Simulation summary

Q: What does transition-state theory on HSE06-D3(BJ)//r2SCAN+rVV10 give for the reaction NH3(g) → NH2* + H* (dissociative adsorption) at the two atoms of the upper terrace's last dimer (bare Si and bare Si) on otherwise H-covered Si(001)-2×1 with rebonded SB steps (4.73 nm² cell) (remark: r2SCAN+rVV10 missed its lab check on barriers)?
A: The log10 of the number of barrier crossings per second per free site from the gas at 1 Torr, 800 °C is 4.6, the log10 of the number of barrier crossings per second per free site from the gas at 1 Torr, 1000 °C is 4.3, the log10(k/s⁻¹) from the adsorbed state at 400 °C is 8.2, the log10(k/s⁻¹) from the adsorbed state at 600 °C is 9.3, the log10(k/s⁻¹) from the adsorbed state at 800 °C is 9.9 and the log10(k/s⁻¹) from the adsorbed state at 1000 °C is 10.4.

Q: What does transition-state theory on HSE06-D3(BJ)//r2SCAN+rVV10 give for the reaction O-SiH(NMe2)2* + NH2 → O-Si(NMe2)2* + NH3 (hydrogen abstraction by a radical; following O-H* + SiH(NMe2)3 → O-SiH(NMe2)2* + HNMe2; the grafted Si is bonded to one O of the surface) on α-cristobalite SiO₂(101) slab with 4.9 single Si–OH groups per square nanometer of surface (1.63 nm² supercell) (remark: not checked against measurements; depends by tenths of an eV on whether the radical is hydrogen-bonded; depends on whether the radical takes a hydrogen bond)?
A: The log10 of the number of barrier crossings per second per free site from the gas at 1 Torr and 200 °C is 4.6, the log10 of the number of barrier crossings per second per free site from the gas at 1 Torr and 300 °C is 4.2, the log10 of the number of barrier crossings per second per free site from the gas at 1 Torr and 400 °C is 4.0, the log10(k/s⁻¹) from the adsorbed state at 100 °C is 11.8, the log10(k/s⁻¹) from the adsorbed state at 200 °C is 11.9 and the log10(k/s⁻¹) from the adsorbed state at 300 °C is 11.9.

Task: estimate the transition-state theory on HSE06-D3(BJ)//r2SCAN+rVV10 result for the reaction SiHCl3(g) → SiHCl2* + Cl* (dissociative adsorption) at the two atoms of one dimer (bare Ge and bare Ge) on otherwise H-covered Si(001)-2×1 (2.36 nm² cell) (remark: r2SCAN+rVV10 missed its lab check on barriers).
Answer: log10 of the number of barrier crossings per second per free site from the gas at 1 Torr, 400 °C 1.7, log10 of the number of barrier crossings per second per free site from the gas at 1 Torr, 600 °C 1.6, log10 of the number of barrier crossings per second per free site from the gas at 1 Torr, 800 °C 1.6, log10 of the number of barrier crossings per second per free site from the gas at 1 Torr, 1000 °C 1.6, log10(k/s⁻¹) from the adsorbed state at 400 °C 9.1 and log10(k/s⁻¹) from the adsorbed state at 600 °C 9.7

Q: What does transition-state theory on HSE06-D3(BJ)//r2SCAN+rVV10 give for the etch step (*N)2Si(OH)2 + H2O(g) → (*N)Si(OH)3 + *NH (H2O breaking the Si-N back bond; once the site has reacted with 1 H2O; the site also has a dative bond to *NH2) on beta-Si₃N₄ (0001) surface bearing 6.0 NH₂ and 6.0 NH per nm² (1.50 nm² surface cell) (remark: r2SCAN+rVV10 missed its lab check on barriers; a higher saddle may lie on the way; a lower path may exist)?
A: The common logarithm of the reaction frequency per free site in s⁻¹ at 25 °C, gas supplied at 1 Torr is -10.6, the common logarithm of the reaction frequency per free site in s⁻¹ at 250 °C, gas supplied at 1 Torr is -5.4, the common logarithm of the reaction frequency per free site in s⁻¹ at 600 °C, gas supplied at 1 Torr is -2.5, the log10(k/s⁻¹) from the adsorbed state at 25 °C is -8.8, the log10(k/s⁻¹) from the adsorbed state at 250 °C is 0.0 and the log10(k/s⁻¹) from the adsorbed state at 600 °C is 4.7.